First-principles data

Li-Sc-Mg compound LiSc₂Mg₅ (space group I4/mmm, no. 139) by r²SCAN -> ΔE_f -0.03 eV/atom
scandium nitride (Sc₂N) (space group R3̄m, no. 166) by r²SCAN -> crystallographic density D_x 3.57 g/cm³